[SevenNet-l3i5 (machine-learned potential)] NbTiCo10 (space group R-3): G_H = 51.62 GPa, VRH Young's modulus = 139.5 GPa, elastic stiffness constant C11 = 225.2 GPa, elastic stiffness constant C12 = 155.8 GPa, elastic stiffness constant C13 = 88.52 GPa, elastic stiffness constant C33 = 292.4 GPa
[EAM (force field)] FeCo2Al3 (space group I4/mmm): G_H = 36.97 GPa, VRH Young's modulus = 101.2 GPa, elastic stiffness constant C11 = 204.5 GPa, elastic stiffness constant C12 = 63.09 GPa, elastic stiffness constant C13 = 119.0 GPa, elastic stiffness constant C33 = 142.3 GPa
[PET-OMat-S (machine-learned potential)] Sc2ZrIn (space group P4/mmm): G_H = 37.85 GPa, VRH Young's modulus = 95.48 GPa, elastic stiffness constant C11 = 110.7 GPa, elastic stiffness constant C12 = 31.09 GPa, elastic stiffness constant C13 = 57.76 GPa, elastic stiffness constant C33 = 84.96 GPa
[PET-OMat-S (machine-learned potential)] Cr2Fe5Ni (space group I4/mmm): G_H = 90.83 GPa, VRH Young's modulus = 213.1 GPa, elastic stiffness constant C11 = 274.8 GPa, elastic stiffness constant C12 = -21.86 GPa, elastic stiffness constant C13 = 75.19 GPa, elastic stiffness constant C33 = 171.2 GPa
[SevenNet-l3i5 (machine-learned potential)] ScMnGe (space group Pnma) (remark: not the ground state): G_H = 34.12 GPa, VRH Young's modulus = 89.21 GPa, E − E(P-62m) = 27.29 meV atom⁻¹, ν_H = 0.307, speed of sound (longitudinal, polycrystalline) = 4.636 km/s, v_t (polycrystal) = 2.446 km/s
[PET-OMat-S (machine-learned potential)] MgLaNi2Bi2 (space group P-3m1): G_H = 25.35 GPa, VRH Young's modulus = 68.06 GPa, elastic stiffness constant C11 = 123.9 GPa, elastic stiffness constant C12 = 60.79 GPa, elastic stiffness constant C13 = 47.38 GPa, elastic stiffness constant C33 = 97.11 GPa
[SevenNet-l3i5 (machine-learned potential)] Li2CaMgBr6 (space group R3): G_H = 11.21 GPa, VRH Young's modulus = 29.20 GPa, elastic stiffness constant C11 = 39.00 GPa, elastic stiffness constant C12 = 17.21 GPa, elastic stiffness constant C13 = 16.63 GPa, elastic stiffness constant C33 = 43.40 GPa
[PET-OMat-S (machine-learned potential)] WCu7 (space group Fm-3m), on the lattice of WRh7: G_H = 26.79 GPa, VRH Young's modulus = 72.73 GPa, elastic stiffness constant C11 = 106.4 GPa, elastic stiffness constant C12 = 74.52 GPa, elastic stiffness constant C44 = 37.94 GPa, ν_H = 0.358
[r²SCAN] magnesium metagermanate (space group R32): G_H = 112.2 GPa, VRH Young's modulus = 282.9 GPa, elastic stiffness constant C11 = 346.1 GPa, elastic stiffness constant C12 = 135.3 GPa, elastic stiffness constant C13 = 105.2 GPa
[PET-MAD-S 1.6 (machine-learned potential)] ScIn3S6 (space group R-3): G_H = 28.72 GPa, VRH Young's modulus = 77.08 GPa, frequency of the highest optical mode at Γ in the computed cell = 356.3 cm-1, energy relative to the ordered R3 structure = -13.69 meV atom⁻¹, ν_H = 0.342, speed of sound (longitudinal, polycrystalline) = 5.218 km/s
[SevenNet-0 (machine-learned potential)] Ni5Mn2Sb (space group I4/mmm) (remark: doubtful: it relaxed to a cell whose proportions differ from the given one's by over 8%): G_H = 45.92 GPa, VRH Young's modulus = 126.2 GPa, ν_H = 0.374, speed of sound (longitudinal, polycrystalline) = 5.130 km/s, v_t (polycrystal) = 2.302 km/s, Debye temperature derived from elastic moduli = 332.4 K
[MACE-MPA-0 (machine-learned potential)] NbTaW4CN5 (space group Pm): G_H = 147.1 GPa, VRH Young's modulus = 390.2 GPa, ν_H = 0.327, speed of sound (longitudinal, polycrystalline) = 6.237 km/s, v_t (polycrystal) = 3.165 km/s, Debye temperature derived from elastic moduli = 485.6 K